First-principles data

HgCdC2O6 [R-3], +1.5% biaxial strain in the (0001) plane by DFT (PBE) -> hole mass (harmonic mean over directions) 1.762 m_e, energy relative to the unstrained cell 2.225 meV/atom, mean in-plane stress, positive in tension 1.973 GPa
orthorhombic TiSO5 [Pnma], under biaxial strain of -1.6% in the (001) plane by DFT (PBEsol) (remark: doubtful) -> hole mass (harmonic mean over directions) 1.416 m_e